DFT results

## mixed adlayer of H2S, SH and H on sphalerite-structure ZnS(110), formed by adsorbing one molecule per top-layer Zn and dissociating a third of the molecules, band of the torsion of SH bonded to Zn (mixed with the torsion of SH2 bonded to Zn; the lower in wavenumber of 2 such; one mode per cell), 1.2 nm² cell
DFT-PBEsol results
remark: not checked against measurements
IR intensity per cell with the field normal to the surface: 0.0 km/mol

## TiP-type AsHf, r2SCAN structure
DFT-HSE06 results
⟨v_F⟩: 6.04 ×10⁵ m/s

## H-covered Ge(001)-2×1, strained by +1.5% in its plane, reaction H* + H* → H2(g) (recombinative desorption) at the two atoms of one dimer (Ge-H and Ge-H), 2.64 nm² cell
transition-state theory on RPBE//r²SCAN+rVV10 results
remark: r2SCAN+rVV10 missed its lab check on barriers
base-10 logarithm of the barrier-crossing rate constant in s⁻¹ at 300 °C: -1.8
base-10 logarithm of the barrier-crossing rate constant in s⁻¹ at 400 °C: 0.5
base-10 logarithm of the barrier-crossing rate constant in s⁻¹ at 500 °C: 2.2

## SiCl4 adsorbed on 4H-SiC(000-1), with one H on each top C atom, coverage 1.02 per nm², intact
HSE06-D3//r²SCAN+rVV10 results
remark: not checked against measurements
adsorbate binding energy E_b (more negative = stronger binding): -0.51 eV

## tetragonal (P42/nmc) Hf0.5Zr0.5O2 with Si on 3.12% of the cation sites, stress-free, one quasi-random Zr16Hf15SiO64 cell
DFT-HSE06 results
remark: not checked against measurements; the tetragonal cell is distorted, and is tetragonal only on average
pseudocubic lattice parameter, shortest axis: 5.064 Å
intermediate pseudocubic lattice constant: 5.082 Å
long-axis lattice parameter of the pseudocubic cell: 5.219 Å

## gaseous NiHBr, name: bromohydridonickel
PBE0-D3(BJ)//ωB97X-D3(BJ) results
remark: not checked against measurements
ionization energy without geometry relaxation: 10.28 eV
AIE (cation rearranges): 8.28 eV
electron affinity at the fixed neutral geometry: 2.26 eV
EA (adiabatic): 2.46 eV
E(neutral) − E(anion) at the anion's equilibrium geometry: 2.57 eV

## electron-impact fragmentation of HfOI2 gas into the cation HfI2⁺ and the atomic anion O⁻
PBE0-D3(BJ)//ωB97X-D3(BJ) results
remark: not checked against measurements
E_th (thermochemical, 0 K): 13.12 eV

## cubic boron phosphide, hafnium-on-boron substitution (Hf_B), charge +1, Hf relaxed off the site, no free-carrier scattering, 1e20 defects/cm³
HSE06 (partly with r²SCAN force constants) + T-matrix and Boltzmann transport results
remark: the same calculation in r2SCAN missed its lab check on dopants that give free carriers; from a small supercell, whose images affect the defect strongly
average rate of phonon scattering by defects at 1.5 THz from bond-stiffness changes alone: 0.15 ns⁻¹
average rate of phonon scattering by defects at 2 THz from bond-stiffness changes alone: 0.48 ns⁻¹
average rate of phonon scattering by defects at 3 THz from bond-stiffness changes alone: 2.7 ns⁻¹
average rate of phonon scattering by defects at 4 THz from bond-stiffness changes alone: 10 ns⁻¹
average rate of phonon scattering by defects at 6 THz from bond-stiffness changes alone: 170 ns⁻¹
average rate of phonon scattering by defects at 8 THz from bond-stiffness changes alone: 170 ns⁻¹

## monoclinic HfO2(001) film on an amorphous SiO2 substrate, O vacancy with added 2 H (charge +4; 1.6 Å into the monoclinic HfO2 from the interface; nearest its centre are O at 2.1 Å, Hf at 2.1 Å and O at 2.2 Å) in a stack
PBEsol on HSE06 geometries results
remark: atoms' shifts narrowly missed their lab check; one small model of the interface; the passivant doesn't stay bonded at the defect
defect-induced initial-state O 1s core-level shift for one atom 4.0 Å from the defect center: 1.22 eV
defect-induced initial-state O 1s core-level shift for one atom 4.4 Å from the defect center: 0.84 eV
defect-induced initial-state Hf 4f core-level shift for one atom 4.8 Å from the defect center: 1.06 eV
defect-induced initial-state Si 2p core-level shift for one atom 4.9 Å from the defect center: 1.00 eV
defect-induced O 1s BE shift without final-state effects (mean of 2 atoms 5.1 Å from the defect center): 0.76 eV

## gas-phase dissociative electron attachment e⁻ + SbH2(NMe2) → SbH2 + NMe2⁻
PBE0-D3(BJ)//ωB97X-D3(BJ) results
remark: not checked against measurements
E_th (thermochemical, 0 K): 1.53 eV

## perovskite SrTiO3 with 1 Ga for Ti and 1 interstitial H in 8 formula units, lowest arrangement found, stress-free, space group P1, pseudocubic axes a ≤ b ≤ c
DFT-PBEsol results
remark: the same calculation in r2SCAN+rVV10 missed its lab check; functionals disagree on whether it's polar; the cell is polar, so this may be a frozen ferroelectric's response; omits the quantum motion that keeps real SrTiO3 non-polar
soft-mode frequency along the a axis: 110 cm⁻¹
soft-mode frequency ω_s in the b direction: 120 cm⁻¹
c-axis soft-mode frequency: 65 cm⁻¹
soft-mode share of the a-axis lattice permittivity: 0.14
relative weight of the soft mode in the phonon part of the permittivity (E ∥ b): 0.17
Δε_soft/ε_ion along c: 0.43

## HF2⁻-mediated Si–O bond scission in aqueous Si(OH)3-OGa(OH)2(H2O) (a molecular model of gallium silicate), 3 further explicit waters, etchant at 1 mol/L, associative path
ωB97M-V/SMD//B3LYP-D4 results
remark: this method missed its lab check; includes the metal's uptake of water; the metal may hold too few waters; forms with a further bridge, which can be much lower, were left out
complexation free energy at 25 °C (reactant complex minus separated reactants): -8.1 kJ/mol
free energy of intermediate 1 (adduct) at 25 °C with respect to the separated reactants: 26.6 kJ/mol
Gibbs free energy change from the isolated reactants to the second transition state (involving 2 H transfers) at 25 °C: 29.3 kJ/mol
free energy of intermediate 2 (an adduct) with respect to the isolated reactants at 25 °C: 2.6 kJ/mol
free energy of the third transition state (Si-O bond breaking) with respect to the isolated reactants at 25 °C: 12.8 kJ/mol
Gibbs free energy of the product complex relative to the separated reactants at 25 °C: -13.6 kJ/mol

## gas-phase reaction ZrCp2(OH)2 → ZrCp2(OH) + OH
PBE0-D3(BJ) results
d(Zr-O) to the leaving ligand in the reactant: 1.990 Å
total Wiberg-Mayer bond order to the leaving ligand: 0.91
relaxed force constant of the bond that breaks: 260 N/m
total Bader charge of the departing ligand in the reactant complex: -0.67 e
D_e to unrelaxed fragments: 482 kJ/mol

## freestanding (001)-oriented tetragonal ZrO2 (P42/nmc) thin film with a thickness of 6 cation layers, indexed on a 3.6 × 3.6 × 5.2 Å cell, at -1.5% biaxial strain, bare
r²SCAN+rVV10 results
remark: not checked against measurements
interlayer spacing between cation layers 1 and 2 (numbered from the surface, averaged over both faces): 2.669 Å
interlayer spacing between cation layers 2 and 3 (numbered from the surface, averaged over both faces): 2.646 Å
interlayer spacing between cation layers 3 and 4 (numbered from the surface, averaged over both faces): 2.636 Å

## SiBr2I2* on Si-terminated NbSi2(10-12)
rev-vdW-DF2 results
remark: this method missed its lab check
adsorption energy ΔE_ads (exothermic negative): -0.78 eV
ΔE_f [HBr(g)/SiH4(g)/HI(g)/H2(g) reference]: -3.60 eV

## amorphous In-Ga-Zn oxide (In:Ga:Zn = 1:2:1), O atom (bonded to 2 In and 1 Ga at 1.81 to 2.12 Å), defect-free, quenched sample 1
DFT-r2SCAN results
remark: such values missed their lab check; a learned potential made the glass
¹⁷O NMR quadrupolar coupling parameter C_Q: 4.25 MHz
quadrupolar asymmetry: 0.80